Calculated properties

According to HSE06 hybrid DFT, V_P near the Al₂O₃/InP(001) interface with In termination (7.9 Å into the InP from interface 2, the lower cation-terminated (001) face of InP against Al2O3, at a site bonded to 4 In) (remark: one site in one model; this method missed its lab check) has an A_iso(115In) of the atom with the highest spin population, q = 0 of 3203.3 MHz.